{"formula": "gas-phase reaction Si(CH3)3(OC(CH3)(CHC(CH3)(O))) → Hacac + Si(CH2)(CH3)2", "case": "Hacac: acetylacetone (enol)", "xc": "optB88-vdW//PBE0-D3(BJ)", "remark": "the same calculation in ωB97M-V missed its lab check on main-group barriers", "activation enthalpy at 298 K (one step) [kJ/mol]": 276.0}